DFT results

Crystal	Symmetry	System	Functional	Remark	Result	experimental value
KLaMn2O6	P4/mmm	spins ferromagnetic	GGA-PBEsol	-	maximum site-projected spin moment 2.650 μ_B	-
α-MnTe	P6₃/mmc	-3% (0001) biaxial strain, out-of-plane dimension fixed	HSE	-	maximum site-projected spin moment 4.346 μ_B	unstrained MnTe (NiAs type, P63/mmc): ordered moment = 5 μB (for Mn)
BiPrTe₂Cl₂	P4mm	under uniaxial strain of +1% in the [110] direction	PBE+D3	-	maximum site-projected spin moment 2.223 μ_B	-
Mn₇NaO₇F	P3m1	under uniaxial strain of -1.6% in the [0001] direction	GGA-PBE	not the ground state	maximum site-projected spin moment 4.011 μ_B; strain-induced change in total energy 0.595 meV per atom; uniaxial normal stress (compression negative) -0.748 GPa	-